DFT results

Fe(OH)Cl in Pmc21, #26 by DFT (PBE) -> crystal density 3.23 g/cm³, decomposition energy (negative if stable) 98 meV atom⁻¹, E_coh 3.79 eV/atom
Fe3Ga2Ge in P6/mmm by DFT (r2SCAN) -> crystal density 7.15 g/cm³, E_coh 4.02 eV/atom, DOS(EF) 0.407 per eV per atom
Hf6SnSi2 in P-6, #174, no spin by DFT (r2SCAN) -> crystal density 11.56 g/cm³, E_coh 6.27 eV/atom, DOS(EF) 0.345 per eV per atom
Ta4GaC3 in P63/mmc, #194, no spin by DFT (r2SCAN) -> crystal density 13.58 g/cm³, E_coh 7.85 eV/atom, DOS(EF) 0.30 per eV per atom
NaTaS2 in P-6m2, #187 by DFT (r2SCAN) -> crystal density 6.28 g/cm³, decomposition energy (negative if stable) 25 meV atom⁻¹, E_coh 5.08 eV/atom
Ta8HgSe in P4/nmm, #129, no spin by r²SCAN+rVV10 -> crystal density 15.61 g/cm³, E_coh 7.12 eV/atom, DOS(EF) 0.823 per eV per atom
SnO(OH)2 in P1, #1 by r²SCAN+rVV10 -> crystal density 4.47 g/cm³, decomposition energy (negative if stable) 90 meV atom⁻¹, E_coh 4.17 eV/atom
BaCuSn in P63/mmc, #194 by DFT (r2SCAN) -> crystal density 5.86 g/cm³, decomposition energy (negative if stable) 128 meV atom⁻¹, E_coh 3.50 eV/atom, DOS(EF) 0.76 per eV per atom
LaTeF in P4/nmm, #129 by r²SCAN+rVV10 -> crystal density 6.77 g/cm³, E_coh 5.59 eV/atom
Ba4Zr3S10 in I4/mmm, #139 by r²SCAN+rVV10 -> crystal density 4.27 g/cm³, decomposition energy (negative if stable) 13 meV atom⁻¹, E_coh 5.57 eV/atom
CsLiHg2Br6 in P1, #1 by r²SCAN+rVV10 -> crystal density 5.24 g/cm³, E_coh 2.36 eV/atom
TlCrBr3 in C2/c, #15 by DFT (r2SCAN) -> crystal density 5.45 g/cm³, decomposition energy (negative if stable) 6 meV atom⁻¹, E_coh 2.91 eV/atom
chalcopyrite zinc silicon nitride by DFT (PBE) -> crystal density 4.80 g/cm³, decomposition energy (negative if stable) 5 meV atom⁻¹, E_coh 4.81 eV/atom
KEuMn2O6 in P4/mmm, #123 by hybrid DFT (HSE06) -> crystal density 6.23 g/cm³
Sc2MgSi2 in P4/mbm, #127 by DFT (PBE) -> crystal density 3.03 g/cm³, decomposition energy (negative if stable) -1 meV atom⁻¹, E_coh 4.44 eV/atom, DOS(EF) 0.36 per eV per atom
silver(I) sulfide (Ag2S) in Cmcm, #63 by r²SCAN+rVV10 -> crystal density 7.09 g/cm³, decomposition energy (negative if stable) -46 meV atom⁻¹, E_coh 3.25 eV/atom [experiment: Ag2S (P21/c): cohesive energy = 3.03 eV per atom (heats of formation); Ag2S (acanthite, P21/c): density = 7.2 g/cm³]